With LDA, we obtain for Al3 In1 S6 (Cm, #8) ((001) biaxial strain, ε = +1%) a calculated smallest direct gap of 2.220 eV.